DFT results

Crystal	Space group	Case	Method	Result
monoclinic Br3 Cs2 I1 Rb2	Cm, monoclinic	-	r2SCAN	highest Gamma-point phonon wavenumber of the calculated cell 89.74 cm^-1; formation energy referenced to the P-6m2 phases of CsRbBr<sub>2</sub> and CsRbI<sub>2</sub> 6.394 meV per atom
monoclinic Au1 Co1 Na2 O4	Cm, monoclinic	(100) plane strained biaxially by +1.5%, remaining dimensions unchanged	HSE06	highest Gamma-point phonon wavenumber of the calculated cell 691.0 cm^-1; largest single-site spin moment (m<sub>max</sub>) 1.744 Bohr magnetons; energy relative to the unstrained structure 1.964 meV per atom; average in-plane stress (tensile positive) 1.413 GPa
scheelite-type ScVO4	I41/a	-	r2SCAN	highest Gamma-point phonon wavenumber of the calculated cell 838.6 cm^-1
HfZrTi2Ta4Ge4	Amm2	-	MACE-MPA-0 (machine-learned potential)	highest Gamma-point phonon wavenumber of the calculated cell 243.9 cm^-1
monoclinic Ba1 O6 Sr1 Te1 Zn1	Cm, monoclinic	-	SevenNet-0 (machine-learned potential)	highest Gamma-point phonon wavenumber of the calculated cell 662.5 cm^-1
trigonal Al2 Ca1 Ge1 O8 Si1	P3, trigonal	-	r2SCAN+D3(BJ)-ATM	highest Gamma-point phonon wavenumber of the calculated cell 1141 cm^-1; formation energy referenced to the P-3 phases of CaAl<sub>2</sub>Si<sub>2</sub>O<sub>8</sub> and CaAl<sub>2</sub>Ge<sub>2</sub>O<sub>8</sub> 5.112 meV per atom
cubic Cu1 Ga4 In1 O8	F-43m, cubic	-	PBEsol	highest Gamma-point phonon wavenumber of the calculated cell 695.0 cm^-1; largest single-site spin moment (m<sub>max</sub>) 0.071 Bohr magnetons; Voigt-Reuss-Hill Poisson ratio ν<sub>VRH</sub> 0.361; polycrystalline longitudinal sound velocity 6.195 km s⁻¹; v<sub>t</sub> (polycrystal) 2.889 km s⁻¹; Debye temperature Θ<sub>D</sub> from the average sound velocity 437.0 K
FeSi2	Fmmm	-	SevenNet-l3i5 (machine-learned potential)	highest Gamma-point phonon wavenumber of the calculated cell 383.7 cm^-1